Computed values

Calculations on La4Sb2N2S [#12] with r²SCAN+rVV10 yield an interband ε_2 at 0.5 eV of 1.1, an interband ε_2 at 0.75 eV of 1.9, an interband ε_2 at 1 eV of 1.8, an interband ε_2 at 1.25 eV of 2.3, an interband ε_2 at 1.5 eV of 3.0 and an interband ε_2 at 2 eV of 3.4.